W2Mo2S3Se5 [P3m1] by PBE+D3(BJ) → volume 18.8 Å³ per atom